First-principles data

r²SCAN+rVV10 with HSE06 band edges predicts that tin substituting for indium (Sn_In) in CuAu-I In0.5Al0.5As (in the growth that favours it most) has a formation energy at the VBM for charge state +1 of -0.63 eV, a formation energy at the VBM for charge state 0 of 0.89 eV and a formation energy at the VBM for charge state -1 of 2.89 eV.